First-principles data

We ran HSE06 on F_i in cubic gallium arsenide (most stable configuration on the diffusion path) (remark: the same calculation in r2SCAN missed its lab check) and found that its relaxation volume at charge -1, Fermi level at the top of the valence band is 5.3 Å^3 and its relaxation volume in charge state -1 with the Fermi level at the conduction band minimum is -13.6 Å^3.
We ran TASK on r²SCAN geometries on InP (F-43m) with Se on 1.56% of the P sites (3.1×10²⁰ cm⁻³) (periodic array of neutral dopants, at the undoped r2SCAN+rVV10 lattice, no spin-orbit coupling) (remark: not checked against measurements) and found that its EF relative to the CB edge (undoped host, rigid bands, equal number of added electrons) is 0.641 eV and its density of states at the Fermi energy for a rigid-band model of the pristine host with equal electron density is 2.7e+21 per eV per cm³.
When the reaction Si-C + HCl → Si-Cl + H-C of one molecule with one Si-C bond in carbon-bridged OSG (SiCOH) with bridging CH2:O = 1:3 (model Si32C16O48H32) (representative scissile bond of 1.84 Å, attacked Si center bearing 3 O and 1 C, departing C bearing 2 H and 2 Si, angled 105°, 106° and 132° from that bond) is calculated with r²SCAN on r²SCAN+rVV10 geometries (remark: the same calculation in r2SCAN+rVV10 missed its lab check on reaction energies; the glass is a bond-switching model), the reaction energy relative to the gas-phase molecule and the pristine glass (negative = exothermic) is 0.75 eV.
We ran LAK on r²SCAN geometries on an O atom (bonded to 1 Ga and 2 Zn; 3.11 Å from the defect) at interstitial H (charge -1; as a hydroxyl; nearest metals Zn at 2.5 Å, Zn at 2.6 Å, Zn at 2.7 Å, Zn at 3.0 Å and Zn at 3.0 Å) in amorphous Ga-Zn oxide (Ga:Zn = 1:5) (remark: such values missed their lab check; a learned potential made the glass; it may ionize in a larger cell; metals trap two of the electrons, and in HSE06 such forms are almost never as stable as charge +1) and found that its C_Q(¹⁷O) is 4.55 MHz.
When the SiH2⁻ + CF3 channel of dissociative attachment to SiH2(CF3) in the gas phase is calculated with ωB97M-V//ωB97X-D3(BJ) (remark: not checked against measurements), the minimum energy thermochemically required for the reaction at 0 K is 1.58 eV.
We ran HISS on F on O's site in amorphous In-Ga-Zn oxide (In:Ga:Zn = 2:1:3) (at an O site originally bonded to In at 2.10 Å, In at 2.10 Å, Zn at 2.17 Å, In at 2.26 Å) (remark: a learned potential made the glass; not checked against measurements; one site in one model) and found that its reaction energy ΔE for V_O (charge 0) + ½F2 → filled site (charge +1) with EF at the conduction band minimum (negative if favourable) is -5.20 eV and its reaction energy ΔE for V_O (charge +2) + ½F2 → filled site (charge +1) with EF at the conduction band minimum (negative if favourable) is -4.84 eV.
We ran transition-state theory on rev-vdW-DF2//r²SCAN+rVV10 on the reaction C2H2(g) → C2H2* (addition to dangling bonds; one C atom bonds to each site) at the two atoms of one dimer (bare Ge and bare Ge) on otherwise Cl-covered Si(001)-2×1 (2.36 nm² cell) (remark: r2SCAN+rVV10 missed its lab check on barriers) and found that its log10 of the reaction rate per free site in s⁻¹ from the gas at 1 Torr and 800 °C is 4.5, its log10 of the reaction rate per free site in s⁻¹ from the gas at 1 Torr and 1000 °C is 4.3, its log10 of the surface reaction rate constant in s⁻¹, starting from the adsorbed state, at 400 °C is 10.7, its log10 of the surface reaction rate constant in s⁻¹, starting from the adsorbed state, at 600 °C is 11.0, its log10 of the surface reaction rate constant in s⁻¹, starting from the adsorbed state, at 800 °C is 11.3 and its log10 of the surface reaction rate constant in s⁻¹, starting from the adsorbed state, at 1000 °C is 11.4.
We ran rev-vdW-DF2 on the reaction Ti(N(CH3)2)3* → Ti(N(CH3)2)2* + N(CH3)2* on N/Ti-terminated TiN(100) and found that its Ti-N separation at the saddle point for the dissociating bond is 3.43 angstrom, its magnitude of the TS imaginary frequency with the slab atoms held fixed is 150 cm^-1, its Q_ads^TS (Bader, net) is -0.33 e and its zero-point energy correction to the forward activation energy is -0.06 eV.